First-principles data

Sn4PbTe5 (space group C2/m, no. 12), Sb_Sn defect (site 2 of 2), 1 in 12 / SCAN+rVV10 (remark: doubtful: it includes the strain energy of another functional's geometry) / energy of substitution: 0.78 eV